* NbCu2Al in P63/mmc: DFT-PBEsol C33 302.2 GPa, C44 79.81 GPa, ν_VRH 0.296, polycrystalline P-wave velocity 6.072 km/s, isotropic aggregate V_S 3.266 km/s, elastic-constant Debye temperature T_D 450.3 K